Li₂Au₅(100) [No. 12], t_film = 14.0 Å; GGA-PBE; E_vac − EF 4.6 eV
titanium diantimonide (TiSb₂) [No. 140], (101)-oriented surface, t_film = 10.8 Å; GGA-PBE; E_vac − EF 4.2 eV
ZnGePAs(11-20) [No. 160], t_film = 8.0 Å; optB86b-vdW; conduction band minimum below the vacuum level 4.8 eV
TiNbCN [P-1], neutral N vacancy (next to 2 Nb and 4 Ti), 32-atom cell, from the pure elements; r2SCAN meta-GGA; ΔEf 2.4 eV
Hf₃TaSe₇Te [No. 156], Nb_{Ta}, site fraction 1/4; rVV10; density of states within about 0.4 eV of the Fermi energy 0.295 states/eV per atom
Hg2ZnSSe2 [Cm], (010) surface, 8.5 Å film; GGA-PBEsol; ionization potential 5.6 eV
CaTlScN2 [R3m]; GGA-PBEsol; length of lattice vector a 3.399 angstrom; length of lattice vector c 23.29 angstrom; calculated density 6.784 g/cm3; mean nearest-neighbor separation 2.255 angstrom; shortest nearest-neighbor distance 2.119 angstrom
moly disulfide (MoS₂), Re_{Mo} in a sheet, site fraction 1/12; GGA-PBE (remark: doubtful); substitution energy E_sub 1.8 eV
Ga₂AlP₂As [No. 156], neutral Alᵢ, 24-atom supercell; r2SCAN meta-GGA; maximum atomic displacement in the host lattice 0.209 angstrom
orthorhombic ruthenium diboride(100), t_film = 4.3 Å; r2SCAN+rVV10; E_vac − EF 5.0 eV
InGaN2 [Cm], C substituting for N (site 6 of 6), 1 in 18; r2SCAN+D3(BJ); substitution energy E_sub 3.3 eV
awaruite (Ni₃Fe), (111)-oriented surface, t_film = 8.2 Å; GGA-PBE; surface formation energy 2.0 J m-2